Computed values

compound; system; method; remark; s-like net spin within the atom's PAW radius [electrons]; l = 1 projected spin population in the atom's PAW augmentation sphere [electrons]; l = 2 spin population in the atom's PAW augmentation sphere [electrons]
amorphous InGaZnO4; "In atom (neighbours O at 2.11, 2.11, 2.14, 2.17 and 2.20 Å; nearest metal Ga at 3.07 Å; 4.45 Å from the defect) at an O vacancy (charge +1; the missing O was bonded to 1 In, 1 Ga and 1 Zn; nearest metals Zn at 1.9 Å, Ga at 2.0 Å, In at 2.6 Å, Ga at 2.6 Å and In at 2.9 Å)"; r2SCAN meta-GGA; "a learned potential made the glass; it may ionize in a larger cell; this form is never the stable one in HSE06"; 0.004; 0.001; 0.001